Computed values

RuAsO₄ [#109], oxygen-site nitrogen (next to 2 As and 1 Ru), 1 of 16 replaced | OFR2 | DOS near EF (about ±0.4 eV): 0.384 states/eV per atom
CaAg2Ge2 [I4/mmm] | rSCAN | DOS near EF (about ±0.4 eV): 0.305 states/eV per atom
NiRhMg₂Sb₂ (0 1 0) [#72], 12.4 Å slab | PBEsol | work function φ: 3.81 eV
Sn₆CuAu₂Ni₃ [#162] | r2SCAN | DOS near EF (about ±0.4 eV): 0.410 states/eV per atom